{"compound": "rhombohedral Si7CGe6", "space_group": "#146", "system": "aluminum-for-silicon substitution (Al(Si)) (site 3 of 3), 1 in every 14 substituted", "method": "AM05", "remark": "doubtful: it includes the strain energy of another functional's geometry", "ΔE_sub [eV]": 0.8}
{"compound": "Mg2InSbN4", "space_group": "Pmn21", "method": "vdW-DF3-opt2", "calculated width of the largest electronic gap close to E_F [eV]": 1.093, "calculated occupied-unoccupied gap [eV]": 1.093}
{"compound": "ScFeC2", "space_group": "P4/nmm", "system": "Mo substituting for Fe, 1 in 8", "method": "HSE06 hybrid DFT", "remark": "doubtful: it includes the strain energy of another functional's geometry", "ΔE_sub [eV]": 0.7}
{"compound": "orthorhombic MnV2Ti", "space_group": "#71", "method": "DFT (PBEsol)", "formation enthalpy [eV/atom]": -0.2}